DFT results

Formula, Symmetry, System, Functional, Remark, Result
CH3CH2OH(ads) → CH3CHOH(ads) + H(ads) on Rh(111) at a CO precoverage of 9.9 nm⁻², -, in-plane cell area 1.01 nm², harmonic transition-state theory on RPBE//rev-vdW-DF2, "includes a transfer of charge that depends on the cell, and is probably overstated; the barrier may be too high, as the path starts above the reactants' lowest state; the barrier may be too low, as DFT didn't follow the whole path", "log10 of the reverse rate constant in s⁻¹ at 300 °C, per site at unit coverages 1.9"
bare tungsten(110), -, "reaction HfCp2Me2 → Hf(C5H5)2Me* + Me* (HfCp2Me2 = bis(cyclopentadienyl)dimethylhafnium) at a full inhibitor layer of bis(dimethylamino)dimethylsilane (bound by SiMe2(NMe2)2 → SiC4H12N* + C2H6N*; 1.3 per nm²), less one molecule per cell,, 1.48 nm² supercell, gas pressure 10 Pa", transition-state theory on rev-vdW-DF2//r2SCAN+rVV10, not checked against measurements; with estimated vibrations, "base-10 logarithm of the per-site forward rate in s⁻¹ at 250 °C, assuming no reverse reaction 4.1"
low-cristobalite SiO2(101) (single-silanol coverage: 4.9 nm⁻²), -, "band of the O-H stretch of hydrogen-bonded OH bonded to Si (one mode per cell) at the reacting site after the step Hf-O-H* + ZrCl4 → Hf-O-ZrCl3* + HCl (earlier: HfCl4 binds at O-H and loses Cl as HCl, then H2O replaces the grafted group's Cl with OH, releasing HCl (three times)), in-plane cell area of 1.6 nm²", r2SCAN+rVV10, not checked against measurements; the product may have lower forms, "infrared intensity I⊥ (per cell, field perpendicular to the surface plane) 140 km/mol"
amorphous InGaZnO4 of low density (4.75 g/cm³), -, "O atom (bonded to 1 In, 1 Ga and 1 Zn; 3.77 Å from the defect) at interstitial H (charge -1; as a hydroxyl; nearest metals Ga at 2.3 Å, Zn at 2.5 Å, Ga at 2.7 Å, Ga at 2.8 Å and Zn at 3.0 Å)", r2SCAN, "such values missed their lab check; a learned potential made the glass; it may ionize in a larger cell; metals trap two of the electrons, and in HSE06 such forms are almost never as stable as charge +1; includes a lasting rearrangement of the glass", ¹⁷O quadrupolar coupling constant C_Q 6.14 MHz; η (EFG) 0.16
the gas-phase dissociative ionization e⁻ + AlMe3(PMe3) → AlMe3⁺ + PMe3 + 2 e⁻, -, -, r2SCAN-D4//ωB97X-D3(BJ), not checked against measurements, thermodynamic threshold (T = 0 K) 9.63 eV
a-Al2O3 with a surface OH coverage of 7.2 per nm², -, "reaction Mo(CO)6 → Mo(CO)5* + CO at a full inhibitor layer of acetylacetone (enol) (bound by Hacac + OH* → C5H7O2* + H2O; 3.6 per nm²), A = 1.11 nm² per cell", rev-vdW-DF2//r2SCAN+rVV10, "not checked against measurements; a surface atom is drawn up, over an unknown barrier; one patch of a glass that a learned potential made; the slab has a lower form", energy of the adsorbed products relative to the separated reactants 1.37 eV; ΔE_rxn (separated reactants → separated products) 1.37 eV
an isolated pair of neutral Pd and Pb atoms, -, lowest electronic state found, scalar-relativistic r2SCAN, -, HOMO energy at 0.9 Å -5.66 eV; HOMO energy at 1 Å -5.64 eV; HOMO energy at 1.1 Å -5.15 eV; HOMO energy at 1.2 Å -5.06 eV; HOMO energy at 1.3 Å -4.76 eV; HOMO energy at 1.4 Å -4.29 eV
"freestanding HfO2 membrane with (100) faces and 6 cation layers, derived from the polar oIII polymorph (Pca2_1)", -, "polar axis c, 1×2 cell, bare, doped with 1 La for Hf and 1 interstitial H per 51 Å² cell, dopants in the outermost cation layer", r2SCAN+rVV10, not checked against measurements; the doped film is only metastable; the k-mesh can miss a band edge, ionization energy of the surface near the dopants 6.55 eV; ionization energy I of the face farther from the dopants 7.67 eV; electron affinity (EA) at the face closest to the dopants 2.26 eV; EEA at the face opposite the dopant side 3.38 eV; calculated band gap (counting any surface states) 4.30 eV
nitrogen diffusion from below toward the Cu(100) surface, -, "N_sub → N_ads at 1.7 atoms nm⁻², minimum-energy sites, subsurface site taken within the first 2.15 Å", BEEF-vdW on rescaled rev-vdW-DF2 geometries, -, overall ΔE‡ (no ZPE correction) 0.08 eV
"amorphous Si3N4 film surface with NH2 and NH site densities of 4.3 and 4.3 nm⁻², respectively", -, "reaction [C11H19O2]* + HfCl4 → Cl* + [C11H19O2]HfCl3 at a full inhibitor layer of 2,2,6,6-tetramethyl-3,5-heptanedione (enol) (bound by Hthd + NH2* → C11H19O2* + NH3; 1.7 per nm²), less one molecule per cell,, 1.16 nm² supercell, gas pressure 10 Pa", transition-state theory on ωB97M-V//r2SCAN+rVV10, not checked against measurements; its edge-sharing tetrahedra may be unusually reactive; one patch of a glass that a learned potential made; the reference layer relaxed to a lower form; the slab has a lower form; with estimated vibrations, log10 of the rate constant from the adsorbed state in s⁻¹ at 250 °C -13.4
wurtzite-type GaN with lutetium substituted on 16.7% of the cation sites, -, "zero external stress, random alloy modelled by one Ga40Lu8N48 SQS", r2SCAN, not checked against measurements, "basal-plane static dielectric constant at fixed strain 10.13; static dielectric constant parallel to c at constant strain, ε∥^S 11.76"
HfF4(100) slab with one more HfF4 unit, -, "ligand transfer F* + SiCl4 → Cl* + SiFCl3, which hands Cl to the added Hf atom (originally bonded to 6 F), surface area of 1.52 nm² per cell", transition-state theory on ωB97M-V//r2SCAN+rVV10, r2SCAN+rVV10 missed its lab check on barriers, log10 of the reaction rate per free site (s⁻¹) from the gas at 1 Torr and 150 °C -1.8; log10 of the reaction rate per free site (s⁻¹) from the gas at 1 Torr and 250 °C -1.4; log10 of the reaction rate per free site (s⁻¹) from the gas at 1 Torr and 350 °C -1.2; log10 of the first-order rate constant in s⁻¹ for reaction of the adsorbed reactant at 150 °C 2.7; log10 of the first-order rate constant in s⁻¹ for reaction of the adsorbed reactant at 250 °C 4.3; log10 of the first-order rate constant in s⁻¹ for reaction of the adsorbed reactant at 350 °C 5.4
(001)-oriented freestanding β-Ga2O3 (C2/m) film 6 cation layers thick, -, "hkl for a 12.2 × 3.0 × 5.8 Å cell, 2×1 in-plane cell, +2 HF per face per 37 Å²", one-shot HSE06 on r2SCAN+rVV10 orbitals and geometries, not checked against measurements; sensitive to the arrangement of H, "ionisation energy change ΔIE from the bare film (bulk band-edge reference, two-face average) -1.13 eV"
AlMe3 adsorbed on bare α-MoO3(010), -, "coverage 0.77 per nm², reacted: its Al on 2 O, rearranged, and in the adsorbate 1 Al-C bond opened and 1 C-C bond formed", RPBE-D3//r2SCAN+rVV10, "not checked against measurements; electrons probably enter the slab's conduction band, so it's sensitive to the cell and method; counts from the monomer, though the vapour can be largely dimers; other products may be lower", E_ads for reactive adsorption from the gas phase (negative if exothermic) -2.77 eV
H2(ads) on CH2CHCH2-precovered Ir(111) with a CH2CHCH2 areal density of 2.9 × 10^14 cm⁻², -, in-plane cell area 1.03 nm², rev-vdW-DF2, -, "net charge of the adsorbed species by Bader analysis -0.01 e; work function change upon adsorption, ΔΦ -0.02 eV; maximum harmonic vibrational wavenumber of the adsorbate 4218 cm^-1"
"OH-terminated wz-CoO(0001), 5.7 bridge-bonded OH per nm², a model for cobalt's native oxide", -, "reaction RuCp2 → Ru(C5H5)* + C5H5* (RuCp2 = bis(cyclopentadienyl)ruthenium), A = 1.40 nm² per cell", r2SCAN+rVV10, this method missed its lab check on barriers; a lower path may exist; the saddle covers only part of the step, activation barrier from the adsorbed state 2.26 eV; saddle-point energy relative to the isolated reactants 1.49 eV
hydroxylated m-ZrO2(-111) slab carrying 4.5 bridging OH per nm², -, "reaction O-H* + RuCpEt(CO)2 → O-Ru(C5H5)(CO)2* + C2H6 (RuCpEt(CO)2 = dicarbonyl(cyclopentadienyl)(ethyl)ruthenium), 1.33 nm² supercell, gas pressure 10 Pa", transition-state theory on optB88-vdW//r2SCAN+rVV10, r2SCAN+rVV10 missed its lab check on sticking probabilities; the saddle may be that of another motion; with estimated vibrations, "base-10 logarithm of the per-site net rate in s⁻¹ at 150 °C, assuming no competing reactions -9.7; base-10 logarithm of the per-site net rate in s⁻¹ at 250 °C, assuming no competing reactions -8.0; base-10 logarithm of the per-site net rate in s⁻¹ at 350 °C, assuming no competing reactions -6.8; base-10 logarithm of the per-site net rate in s⁻¹ at 450 °C, assuming no competing reactions -6.0"
gas-phase reaction Ru(chd)(CO)2 + cyclo[NHSiH2NHSiH2] → RuH(cyclo[NSiH2NHSiH2])(chd)(CO)2, -, "second reactant: a molecular model of a silazane ring of two Si; surface modeled: silicon nitride; chd: 1,3-cyclohexadiene", transition-state theory with Eckart tunneling on r2SCAN-D4//ωB97X-D3(BJ), "not checked against measurements; the pair has a much lower bound form, so the molecule may stay on the site instead; a structure keeps a stray imaginary mode", log₁₀ of the rate coefficient in cm³ molecule⁻¹ s⁻¹ at 100 °C in the high-pressure limit -24.1; log₁₀ of the rate coefficient in cm³ molecule⁻¹ s⁻¹ at 200 °C in the high-pressure limit -22.3; log₁₀ of the rate coefficient in cm³ molecule⁻¹ s⁻¹ at 300 °C in the high-pressure limit -21.1; log₁₀ of the rate coefficient in cm³ molecule⁻¹ s⁻¹ at 400 °C in the high-pressure limit -20.2
aluminum arsenide, -, "carbon incorporated on the aluminum sublattice, -1 charge state, 1 × 10²⁰ defects per cm³, excluding phonon scattering by free carriers", r2SCAN + T-matrix and Boltzmann transport, this method missed its lab check on dopants that give free carriers; the defect's scattering is probably a little low, lattice thermal conductivity κL at 200 K 54.5 W/m-K; lattice thermal conductivity κL at 400 K 33.0 W/m-K; lattice thermal conductivity κL at 600 K 23.8 W/m-K
product complex of the gas-phase reaction Al(CH3CH(CH3)O)(CH3)2 + SiF(OSiH3)3 → Al(CH3)2F + Si(OSiH3)3(OCH(CH3)2), -, singlet; second reactant: a molecular model of a fluoride; surface modeled: silica, ωB97X-D3(BJ), -, Al–O distance (bond broken in the reaction) 1.96 Å; MBO of the Al–O bond that breaks in the reaction 0.45; Si–F distance (bond broken in the reaction) 2.74 Å; MBO of the Si–F bond that breaks in the reaction 0.07; aluminum–fluorine distance for the bond that the reaction forms 1.72 Å; bond order (Mayer) of the Al–F bond formed on going from reactants to products 0.81
reaction CoCp2* + H* → Co(Cp)* + CpH* on Al/Co-terminated CoAl(110), -, -, harmonic transition-state theory on rev-vdW-DF2, "this method missed its lab check on barriers; the path may rise further; a lower path, on which other bonds change too, may exist; only an estimate, as no saddle converged", "log10 of the reverse rate constant in s⁻¹ at 300 °C, per site at unit coverages -10.8"
the gas-phase dissociative ionization e⁻ + ZrOF → ZrF⁺ + O + 2 e⁻, -, -, B2GP-PLYP-D3(BJ)//ωB97X-D3(BJ), not checked against measurements, thermodynamic threshold (T = 0 K) 14.54 eV
titanium nitride, Fm-3m, "step running along the [011] direction on the (100) facet, stepped (5 -1 1) surface, terraces 7.4 Å across, non-reconstructed one-layer step, edge termination of second-lowest PBEsol formation energy with chemical potentials halfway between their limits, most undercoordinated atom Ti (3 neighbors), depleted in N by 0.5 atoms per repeat length relative to bulk and terraces, mean for Ti with 5 neighbors inside a 2.53 Å radius", PBEsol, -, displacement Δz from the ideal bulk site along the outward normal of the vicinal surface -0.08 Å; average relative bond-length change Δd/d_bulk -0.9 %; εd − EF (occupied states only) -3.38 eV
"Ir_4/TiO2(110) (rutile, clean surface)", -, not reacted with the substrate, HSE06+D3(BJ)//r2SCAN+rVV10, the same calculation in r2SCAN+rVV10 missed its lab check; depends on the slab's thickness, energy of the heaped or upright form less the flat-lying form -0.04 eV